Compound & Symmetry & Functional & K0 [GPa] \\
\hline
W3MoSe4S4 & P3m1 & r2SCAN+rVV10 & 56 \\
LaMnFeC₂ & I4̄m2 & r2SCAN meta-GGA & 161 \\